r²SCAN gives N on O's site next to Nb on Sn's site in rutile SnO2 [P42/mnm] (charge 0) (remark: such values missed their lab check, which had only other elements) a Sn 3d binding energy shift relative to defect-free bulk in the initial-state approximation (single atom 2.5 Å from the defect centre) of 0.05 eV, a Sn 3d binding energy shift relative to defect-free bulk in the initial-state approximation (single atom 2.8 Å from the defect centre) of -0.11 eV, a Sn 3d binding energy shift relative to defect-free bulk in the initial-state approximation (single atom 4.1 Å from the defect centre) of 0.04 eV and a Sn 3d binding energy shift relative to defect-free bulk in the initial-state approximation (single atom 4.7 Å from the defect centre) of -0.09 eV.